* orthorhombic SrSnO3 (Pnma), start: r²SCAN: GW (G0W0@r2SCAN) calculated band gap 4.1 eV; vs measured: band gap = 4.0 eV (approximate value)
* rhombohedral MoBeN2 (R3m, No. 160): DFT-HSE06 calculated band gap 1.8 eV
* orthorhombic GaBeAgTe3 (P212121, No. 19): r2SCAN+rVV10 calculated band gap 1.5 eV
* monoclinic lithium teflate (C2/m, No. 12): DFT-HSE06 calculated band gap 5.4 eV
* tetragonal CuLa4Li3O4Te4 (P-42m, No. 111): DFT-HSE06 calculated band gap 2.8 eV
* wolframite InTaO4 (P2/c), start: r²SCAN: GW (G0W0@r2SCAN) calculated band gap 5.7 eV
* Cd2I3 (P-3m1): DD-RSH-CAM with spin-orbit coupling calculated band gap 3.2 eV
* rhombohedral Ti3Sc4N7 (R-3, No. 148): DFT-r2SCAN calculated band gap 0.0 eV
* Be4TeSe3 (I-42m): DFT-HSE06 calculated band gap 3.1 eV
* orthorhombic Mg3GeS4 (Pmmn, No. 59): DFT-HSE06 calculated band gap 2.0 eV
* CdZnTeSe (R3m): DFT-HSE06 calculated band gap 1.6 eV
* monoclinic Re2Ag6O8TeSe (P21, No. 4): DFT-HSE06 calculated band gap 1.9 eV
* triclinic ReTa6La4Rb4SbO28 (P1, No. 1): r2SCANh calculated band gap 1.7 eV
* trigonal V2PbO7 (P-31c, No. 163): DFT-HSE06 calculated band gap 3.7 eV
* cubic Ga16InOs6Sc6 (Fm-3m, No. 225): DFT-r2SCAN calculated band gap 0.0 eV
* cubic Al6Cd4O13 (I-43m, No. 217): DFT-r2SCAN calculated band gap 2.7 eV
* ZrTa5C5 (C2/m): DFT-r2SCAN calculated band gap 0.0 eV
* orthorhombic VHgLiO4 (Imma, No. 74): r2SCAN+U calculated band gap 1.6 eV
* rhombohedral SnLa6Te7 (R3, No. 146): DFT-HSE06 calculated band gap 0.7 eV
* orthorhombic zinc hydroxyfluoride (Pnma, No. 62): DFT-HSE06 calculated band gap 4.9 eV; vs measured: Zn(OH)F (Pna21): optical gap = 3.6 eV (298 K, direct transition assumed in Tauc analysis, UV-Vis Tauc plot)
* Pm2Ti2O7 (Fd-3m): DFT-r2SCAN (remark: 4f levels left out) calculated band gap 3.3 eV
* rhombohedral sodium stannate trihydrate (R-3, No. 148): DFT-HSE06 calculated band gap 5.5 eV
* tetragonal Co2TmSi2 (I4/mmm, No. 139): DFT-r2SCAN (remark: 4f levels left out) calculated band gap 0.0 eV
* cubic TaLi3Se4 (I-43m, No. 217): HSEsol calculated band gap 2.0 eV